DFT results

At the PBE+SOC level, the fcc gold (111) surface (7.0 Å thin film) (remark: doubtful) shows a near-Fermi-level density of states (DOS, window half-width ≈ 0.2 eV) of 0.338 states/eV per atom.
At the DFT-r2SCAN level, the marcasite-type nickel diantimonide (010) surface (12.8 Å thin film) shows a near-Fermi-level density of states (DOS, window half-width ≈ 0.2 eV) of 0.514 states/eV per atom.
At the DFT-r2SCAN level, the NbSiAs (100) surface [P4/nmm] (10.4 Å thin film) shows a near-Fermi-level density of states (DOS, window half-width ≈ 0.2 eV) of 0.372 states/eV per atom.
According to DFT-PBEsol, the Ta6Mo (001) surface [C2/m] (21.7 Å thin film) has a near-Fermi-level density of states (DOS, window half-width ≈ 0.2 eV) of 1.091 states/eV per atom.
According to DFT-PBEsol, the RuCoSi2Sb2 (11-20) surface [R3m] (8.3 Å thin film) has a near-Fermi-level density of states (DOS, window half-width ≈ 0.2 eV) of 0.554 states/eV per atom.
According to DFT-PBEsol, the BeTiCTe (11-20) surface [R3m] (8.4 Å thin film) (remark: doubtful: the cells may differ in a second way, such as a distortion that only some of them made, so their differences needn't come from the stated change) has a near-Fermi-level density of states (DOS, window half-width ≈ 0.2 eV) of 0.583 states/eV per atom.
According to r2SCAN+rVV10, orthorhombic PtSi [Pnma] has a near-Fermi-level density of states (DOS, window half-width ≈ 0.2 eV) of 0.211 states/eV per atom.
According to DFT-PBEsol, the (11-20) surface of NbVC [P3m1] (6.0 Å film) has a near-Fermi-level density of states (DOS, window half-width ≈ 0.2 eV) of 0.959 states/eV per atom.
According to DFT-PBEsol, CaLa5 [C2/m] has a near-Fermi-level density of states (DOS, window half-width ≈ 0.2 eV) of 1.520 states/eV per atom.
At the PW91 level, a thin (111)-oriented layer of SrBi3 (approx. thickness 12 Å, P instead of the outermost Bi) (remark: doubtful) shows a near-Fermi-level density of states (DOS, window half-width ≈ 0.2 eV) of 0.519 states/eV per atom.
At the DFT-PBEsol level, the (100) surface of RhNiAs [P4/nmm] (8.9 Å film) shows a near-Fermi-level density of states (DOS, window half-width ≈ 0.2 eV) of 0.535 states/eV per atom.
According to DFT-PBEsol, the (010) face of FeNbO4 (iron orthoniobate) [Cmmm] (10.1 Å thin film) (remark: not the ground state; doubtful) has a near-Fermi-level density of states (DOS, window half-width ≈ 0.2 eV) of 0.408 states/eV per atom.
At the DFT-r2SCAN level, the MnCoPdNi (110) surface [Pmm2] (8.5 Å thin film) shows a near-Fermi-level density of states (DOS, window half-width ≈ 0.2 eV) of 0.632 states/eV per atom, a spin polarization ratio near the Fermi energy of -52.76 % and a maximum local spin moment of 3.898 μB.
At the DFT-PBE level, the Ta2Ga3 (100) surface [P4/m] (22.4 Å thin film) shows a near-Fermi-level density of states (DOS, window half-width ≈ 0.2 eV) of 0.508 states/eV per atom.
According to DFT-PBE, the fluorite-type PtIn2 (111) surface (14.7 Å thin film) (remark: doubtful) has a near-Fermi-level density of states (DOS, window half-width ≈ 0.2 eV) of 0.384 states/eV per atom.
According to DFT (LDA), the rutile vanadium dioxide (100) surface (4.6 Å thin film) has a near-Fermi-level density of states (DOS, window half-width ≈ 0.2 eV) of 0.438 states/eV per atom, a spin polarization ratio near the Fermi energy of 94.69 % and a maximum local spin moment of 1.006 μB.
At the WC level, a thin (100)-oriented layer of ordered Ti0.5Zr0.5 (approximately 8 Å in thickness, {11-20}-oriented in the parent hexagonal frame, niobium in place of the outermost titanium) shows a near-Fermi-level density of states (DOS, window half-width ≈ 0.2 eV) of 1.354 states/eV per atom.
At the RPBE level, the TaCu (11-20) surface [R-3m] (5.5 Å thin film) (remark: doubtful) shows a near-Fermi-level density of states (DOS, window half-width ≈ 0.2 eV) of 0.900 states/eV per atom.
At the DFT-r2SCAN level, the RuRhCoAl3 (010) surface [Amm2] (8.3 Å thin film) shows a near-Fermi-level density of states (DOS, window half-width ≈ 0.2 eV) of 0.546 states/eV per atom.
According to DFT-PBE, the Ni2MnGa (100) surface [I4/mmm] (7.5 Å thin film) has a near-Fermi-level density of states (DOS, window half-width ≈ 0.2 eV) of 0.736 states/eV per atom, a spin polarization ratio near the Fermi energy of -8.64 % and a maximum local spin moment of 3.971 μB.
According to WC, the LiFeP (100) surface [P4/nmm] (9.2 Å thin film) (remark: doubtful) has a near-Fermi-level density of states (DOS, window half-width ≈ 0.2 eV) of 0.667 states/eV per atom.
At the DFT (LDA) level, the ordered Al0.75In0.25 (100) surface [I4/mmm] (6.3 Å thin film) shows a near-Fermi-level density of states (DOS, window half-width ≈ 0.2 eV) of 0.455 states/eV per atom.
At the DFT-r2SCAN level, the Si2CGe (11-20) surface [P3m1] (8.6 Å thin film) shows a near-Fermi-level density of states (DOS, window half-width ≈ 0.2 eV) of 0.149 states/eV per atom.
According to r2SCAN+SOC, the PdPtSbI (11-20) surface [P3m1] (6.3 Å thin film) (remark: doubtful) has a near-Fermi-level density of states (DOS, window half-width ≈ 0.2 eV) of 0.222 states/eV per atom.